{"formula": "PrNi3In6", "sg": "Pmmn", "xc": "DFT-r2SCAN", "number of 5p electrons per indium atom in filled states": 2.1, "mean energy of the filled indium 5p states measured from the Fermi level [eV]": -3.29}